Calculated properties

β-phase Si₃N₄(0001) at coverages of 6.0 NH₂ nm⁻² and 6.0 NH nm⁻², reaction N-SiH2(NEt2)* + NH2 → N-SiH(NEt2)* + NH3 (hydrogen abstraction by a radical; following N-H* + SiH2(NEt2)2 → N-SiH2(NEt2)* + HNEt2; the grafted Si is bonded to one NH of the surface), computational cell spanning 1.50 nm^2 by transition-state theory on HSE06-D3(BJ)//r2SCAN+rVV10 with a ωB97M-V cluster correction (remark: not checked against measurements) → log10 of the first-order rate constant in s⁻¹ for barrier crossing from the adsorbed state at 300 °C 10.3, log10 of the first-order rate constant in s⁻¹ for barrier crossing from the adsorbed state at 400 °C 10.5
otherwise bare Si(001)-2×1 with one P atom in the nearest like top site that isn't bonded to the site, reaction GeH3* → GeH2* + H* (decomposition of an adsorbed fragment; the group's H moves to a surface Si atom that is three or more bonds from its site, and its Ge atom bonds to a surface P atom that is two bonds from its site) at the two atoms of one dimer (Si-GeH3 and Si-H), 2.36 nm² simulation cell by transition-state theory on r2SCAN+rVV10 (remark: this method missed its lab check on barriers; a bare dimer is flat rather than buckled in some state; a spin crossing wasn't calculated; a structure isn't fully relaxed) → log10 of k in 1/s for the activated step at a temperature of 400 °C 8.5, log10 of k in 1/s for the activated step at a temperature of 600 °C 9.4, log10 of k in 1/s for the activated step at a temperature of 800 °C 10.0, log10 of k in 1/s for the activated step at a temperature of 1000 °C 10.4
Rh(111) clean surface, reaction HfCl4 → HfCl3* + Cl* (dissociative adsorption), 0.99 nm² simulation cell by transition-state theory on r2SCAN+rVV10 (remark: this method missed its lab check on barriers; r2SCAN+rVV10's magnetism here may be an artefact) → log₁₀ of the first-order rate constant for reaction from the adsorbed state, in s⁻¹, at 100 °C 10.5, log₁₀ of the first-order rate constant for reaction from the adsorbed state, in s⁻¹, at 200 °C 10.9, log₁₀ of the first-order rate constant for reaction from the adsorbed state, in s⁻¹, at 300 °C 11.2, log₁₀ of the first-order rate constant for reaction from the adsorbed state, in s⁻¹, at 400 °C 11.4
otherwise clean Si(001)-(2×1) surface, reaction SiH2Cl* → SiH2* + Cl* (decomposition of an adsorbed fragment; the group's Cl moves to a surface Si atom that is three or more bonds from its site, and its Si atom bonds to a surface Si atom that is two bonds from its site) at the two atoms of one dimer (Si-SiH2Cl and Ge-Cl), 2.36 nm² simulation cell by transition-state theory on rev-vdW-DF2//r2SCAN+rVV10 (remark: r2SCAN+rVV10 missed its lab check on barriers; a lower path may exist; a state with two lone dangling bonds may have a lower, spin-polarized form) → log10 of k in 1/s for the activated step at a temperature of 400 °C 7.7, log10 of k in 1/s for the activated step at a temperature of 600 °C 8.7, log10 of k in 1/s for the activated step at a temperature of 800 °C 9.3, log10 of k in 1/s for the activated step at a temperature of 1000 °C 9.7
H-covered GaN(0001), strained by +3.0% in its plane, reaction H* + H* → H2(g) (recombinative desorption) at two neighbouring top atoms (Ga-H and Ga-H), H on 3 of every 4 surface atoms, 1.11 nm² slab cell by transition-state theory on HSE06-D3(BJ)//r2SCAN+rVV10 (remark: r2SCAN+rVV10 missed its lab check on barriers) → log10 of k in 1/s for the activated step at a temperature of 700 °C 1.3, log10 of k in 1/s for the activated step at a temperature of 900 °C 3.6, log10 of k in 1/s for the activated step at a temperature of 1100 °C 5.3
HfF4(100), ligand transfer F* + Ga(NMe2)3 → NMe2* + GaF(NMe2)2, which hands NMe2 to a top Hf atom (originally bonded to 6 F), 1.52 nm² cell by transition-state theory on rev-vdW-DF2//r2SCAN+rVV10 (remark: r2SCAN+rVV10 missed its lab check on barriers; a higher saddle may lie on the way; a lower path may exist; the products lie above the transition state) → log10 of the first-order rate constant in s⁻¹ for reaction of the adsorbed reactant at 150 °C 3.0, log10 of the first-order rate constant in s⁻¹ for reaction of the adsorbed reactant at 250 °C 4.7, log10 of the first-order rate constant in s⁻¹ for reaction of the adsorbed reactant at 350 °C 5.9
otherwise clean Si(001)-2×1, strained by −1.5% in its plane, reaction SiH2* → SiH* + H* (decomposition of an adsorbed fragment; the group's H moves to a surface Si atom that is bonded to its site) bridging neighbouring atoms of two dimers in one row (Si and Si), 2.29 nm² cell by transition-state theory on RPBE//r2SCAN+rVV10 (remark: r2SCAN+rVV10 missed its lab check on barriers; a spin crossing wasn't calculated; a state with two lone dangling bonds may have a lower, spin-polarized form) → log10 of k in 1/s for the activated step at a temperature of 400 °C 7.4, log10 of k in 1/s for the activated step at a temperature of 600 °C 8.7, log10 of k in 1/s for the activated step at a temperature of 800 °C 9.6, log10 of k in 1/s for the activated step at a temperature of 1000 °C 10.1
amorphous SiO₂ surface bearing 4.1 OH per square nanometre, etch step (*O)2SiF(OH) + HF(g) + NH3(g) → (*O)SiF2(OH) + *OH + NH3(g) (HF breaking the Si-O back bond, with NH3 as the proton's relay), Si site with initial d(Si–F) = 1.59 Å and d(Si–O) = 1.59, 1.61, 1.63 Å, 1.45 nm² supercell by transition-state theory on ωB97M-V//r2SCAN+rVV10 (remark: r2SCAN+rVV10 missed its lab check on barriers; one patch of a glass that a learned potential made; one site of one small amorphous model; the products lie above the transition state; the reference surface relaxed to a lower form; the surface is metastable, as it has a lower form) → log10 of the first-order rate constant in s⁻¹ for reaction of the adsorbed reactant at 25 °C 4.3, log10 of the first-order rate constant in s⁻¹ for reaction of the adsorbed reactant at 250 °C 7.7, log10 of the first-order rate constant in s⁻¹ for reaction of the adsorbed reactant at 600 °C 9.6